When hexagonal Ta₄AlGeC₂ (P6̄m2) is calculated with DFT (r2SCAN), the n(Ge 4p) per atom summed over filled states is 2.8, the germanium 4p band centre (filled states only, Fermi level at zero) is -3.87 eV, the n(C 2p) per atom summed over filled states is 3.2 and the carbon 2p band centre (filled states only, Fermi level at zero) is -5.31 eV.